TiBr2 in C2/m, sheet, 4 layers by r²SCAN+rVV10+SOC → ionisation energy 4.47 eV
ordered Hg0.4Zn0.6Se0.6Te0.4 in Cm, no. 8, (010) surface, film thickness 6.3 Å by N12-SX → ionisation energy 5.63 eV
Ra2MgF6 in I4/mmm, no. 139, (100) surface, film thickness 6.1 Å by HSE06 → ionisation energy 8.88 eV
ordered HgS0.5Se0.5 in I-42d, no. 122, (110) surface, film thickness 6.4 Å by HISS → ionisation energy 6.20 eV
InZnVF6 in P312, no. 149, (11-20) surface, film thickness 10.7 Å by r2SCAN → ionisation energy 5.47 eV
CsBeF3 in P212121, no. 19, (100) surface, film thickness 7.2 Å by r2SCAN → ionisation energy 7.41 eV
ordered Cd0.8Hg0.2Se0.4Te0.6 in R3m, no. 160, (010) surface, film thickness 4.5 Å by r2SCAN → ionisation energy 5.65 eV
LaFeO3 in R-3c, no. 167, (11-20) surface, film thickness 5.4 Å by HSE06 (remark: doubtful) → ionisation energy 4.89 eV